1. La2Co7O2S8 (P-4m2, No. 115): r²SCAN theoretical band-gap energy 0.72 eV